Calculated properties

formula & symmetry & case & functional & remark & result \\
\hline
Ni$_3$Si$_2$ & No. 63 & interstitial beryllium atom & r2SCAN meta-GGA & - & binding energy of a single interstitial Be atom -0.36 eV; relaxation volume of one Be interstitial 5.5 Å^3; net spin moment change of the simulation cell after inserting one beryllium atom 0.00 Bohr magnetons \\
L12 Cu$_3$Al & - & interstitial beryllium atom & r2SCAN meta-GGA & sensitive to the k-mesh & binding energy of a single interstitial Be atom -1.76 eV \\
Zr$_3$NbC$_4$ & No. 166 & interstitial beryllium atom & r2SCAN meta-GGA & - & binding energy of a single interstitial Be atom -2.04 eV; relaxation volume of one Be interstitial 9.5 Å^3; net spin moment change of the simulation cell after inserting one beryllium atom 0.00 Bohr magnetons \\
Zr$_4$AlN$_2$ & No. 63 & interstitial beryllium atom & r2SCAN meta-GGA & - & binding energy of a single interstitial Be atom -2.65 eV; relaxation volume of one Be interstitial 9.0 Å^3; net spin moment change of the simulation cell after inserting one beryllium atom 0.00 Bohr magnetons \\
dicalcium stannate & No. 55 & interstitial beryllium atom & r2SCAN meta-GGA & with the framework broken & binding energy of a single interstitial Be atom -1.01 eV \\
Ta$_4$GaC$_2$ & No. 63 & interstitial beryllium atom & r2SCAN meta-GGA & - & binding energy of a single interstitial Be atom -2.87 eV; relaxation volume of one Be interstitial 8.7 Å^3; net spin moment change of the simulation cell after inserting one beryllium atom 0.00 Bohr magnetons \\
beta-trisilicon tetranitride & No. 176 & interstitial beryllium atom & r2SCAN meta-GGA & with the framework broken & binding energy of a single interstitial Be atom -2.83 eV \\
Zr5CN4 & R-3m & interstitial Be & r2SCAN meta-GGA & - & binding energy of a single interstitial Be atom -3.78 eV; relaxation volume of one Be interstitial 7.7 Å^3; net spin moment change of the simulation cell after inserting one beryllium atom 0.00 Bohr magnetons \\